Simulation summary

* Bi₂CmO₄At in P4/mmm: r2SCAN mean Bader basin volume (Bi) 21.0 Å³, mean Bader basin volume (Cm) 16.6 Å³, mean Bader basin volume (O) 13.7 Å³, mean Bader basin volume (At) 43.4 Å³
* CuMnPdO4 in Imma: r2SCAN+U mean electron mass 0.72 m_e
* YHf₃Ru₄ in R3̄m: r2SCAN wavelength (dip in reflectance) 450 nm, reflectance (dip in reflectance) 42 %
* Ti₆As₂O in C2/m: r2SCAN width of hyperbolic range 0.00 eV, mean interband ε2 from 800 to 2500 nm 36
* ZrNiAl2 in Pnma: r2SCAN colour CIELAB (L*) 77, colour CIELAB (a*) 1, colour CIELAB (b*) 8, colour CIELAB (C*) 8
* CsYMgSe3 in P21/m: r2SCAN+rVV10 nearest neighbours (Mg–Se) 2.50 Å, nearest neighbours (Y–Se) 2.79 Å, nearest neighbours (Cs–Se) 3.59 Å
* TaNb₃Ru₄ in P4/mmm: r2SCAN mean Bader charge (Ta) 1.31 e, mean Bader charge (Nb) 1.10 e, mean Bader charge (Ru) -1.15 e
* Sr₂AcPaO₆ in P2₁/c: r2SCAN electron density of states mass 16 m_e, effective density of conduction states at 300 K 1.5e+21 per cm³, distance to the next conduction band 0.00 eV, hole mass 2.3 m_e, hole density of states mass 3.3 m_e, effective density of valence states at 300 K 1.5e+20 per cm³
* La₂AgZn₃Sn₄ in P4̄m2: r2SCAN states at the Fermi level per eV per atom of its element (La 5d) 0.34, states at the Fermi level per eV per atom of its element (La 4f) 0.16, states at the Fermi level per eV per atom of its element (Ag 4d) 0.035, states at the Fermi level per eV per atom of its element (Zn 3d) 0.007, states at the Fermi level per eV per atom of its element (Sn 5s) 0.035, states at the Fermi level per eV per atom of its element (Sn 5p) 0.22
* Sr5Cr3F19 in P1: r2SCAN+U bulk modulus 54 GPa
* C₁₃H₂₂SSi₂ in P1̄: r2SCAN+rVV10 volume 10.2 Å³/atom
* Mo₂CrGe in P4₂/mmc: r2SCAN resistivity times mean free path along worst axis 12.1 ×10⁻¹⁶ Ω m²
* Bi2CdHfO6 in R3: r2SCAN shifted to the HSE06 gap refractive index at 589 nm (across c) 2.37, refractive index at 589 nm (along c) 2.29
* MgPtSn₂ in Cmcm: r2SCAN colour CIELAB (L*) 82, colour CIELAB (a*) 1, colour CIELAB (b*) -1, colour CIELAB (C*) 2
* C26H38Cl2N2O4Ru2 in P-1: r2SCAN+rVV10 electrons per atom (filled shells, N 2p) 3.4, band centre from the valence band top (filled shells, N 2p) -5.59 eV, electrons per atom (filled shells, H 1s) 0.6, band centre from the valence band top (filled shells, H 1s) -5.93 eV, electrons per atom (filled shells, Ru 4d) 6.6, band centre from the valence band top (filled shells, Ru 4d) -2.32 eV
* Ag₂SiS₃ in C2/c: r2SCAN hole mass (at 5° from the normal to the ab plane) 0.81 m_e, hole mass (along b) 1.4 m_e, hole mass (at 5° from a) 3.6 m_e
* Ta₂Ni₃S₈ in Pbam: HSE06 computed least direct gap 1.25 eV, computed band gap with spin-orbit coupling 1.09 eV, computed least direct gap with spin-orbit coupling 1.25 eV
* Ni2Te3 in R-3m: HSE06 computed band gap 0.00 eV
* MnNi₂Pd₆ in C2/m: r2SCAN field gradient Vzz (Mn) -2.06 ×10²¹ V/m², field gradient's asymmetry (Mn) 0.10, quadrupole coupling size (Mn) 16.4 MHz, highest NQR line (Mn) 4.91 MHz, field gradient Vzz (Ni) 2.56 ×10²¹ V/m², field gradient's asymmetry (Ni) 0.15
* Mg₃Ag₄Zn₂ in C2/m: r2SCAN wavelength (dip in reflectance) 610 nm, reflectance (dip in reflectance) 47 %
* Ni₂RhCu in I4/mmm: r2SCAN bulk modulus 211 GPa
* KCaNiCl6 in C2: r2SCAN+U+rVV10 volume 27.5 Å³/atom
* CsRb3Ag2Sb2 in Pm: r2SCAN+rVV10 shifted to the HSE06 gap refractive index at 589 nm (at 36° from c) 2.82, refractive index at 589 nm (along b) 3.43, refractive index at 589 nm (at 52° from a) 3.57
* double perovskite Ca₂ScNbO₆: r2SCAN electron mass (along b) 1.0 m_e, electron mass (at 20° from the normal to the ab plane) 1.1 m_e, electron mass (at 15° from [10−1]) 1.2 m_e
* SrVSiO₅ in C2/c: HSE06 sizes of the largest moments within atomic spheres (V) 0.78 μB
* SnP2N4 in Cmm2: r2SCAN elastic constant (C11) 185 GPa, elastic constant (C12) 17.3 GPa, elastic constant (C13) 33.4 GPa, elastic constant (C22) 195 GPa, elastic constant (C23) 47.2 GPa, elastic constant (C33) 144 GPa
* K₂NaScI₆ in R3: r2SCAN+rVV10 computed least direct gap 2.76 eV, computed band gap with spin-orbit coupling 2.50 eV
* NaCrTiS₄ in Cm: r2SCAN energy above hull 0.0 meV/atom, cohesive energy 4.38 eV/atom, density 2.92 g/cm³
* MgAl₂TeO₆ in C2/c: r2SCAN electron mass (at 12° from c) 0.98 m_e, electron mass (along b) 1.2 m_e, electron mass (at 12° from the normal to the bc plane) 3.5 m_e
* C₂₀H₁₄N₂ in P2₁: r2SCAN+rVV10 mean Bader basin volume (C) 10.7 Å³, mean Bader basin volume (H) 6.6 Å³, mean Bader basin volume (N) 16.0 Å³
* CaLa₄Bi₅ in Immm: r2SCAN+rVV10 interband ε2 (0.5 eV) 20, interband ε2 (0.75 eV) 14, interband ε2 (1 eV) 12, interband ε2 (1.25 eV) 11, interband ε2 (1.5 eV) 9.4, interband ε2 (2 eV) 7.9
* Sr₃CePu₂N₆ in C2/m: r2SCAN electron mass (at 16° from [10−1]) 1.8 m_e, electron mass (at 26° from [101]) 3.9 m_e, electron mass (along b) 5.1 m_e